We ran r²SCAN on monoclinic CaVHO₂ in C2/c and found that its volume is 10.5 Å3/atom.

When Li5Sr8In3 in Pm-3m is calculated with r²SCAN, the volume is 35.4 Å3/atom.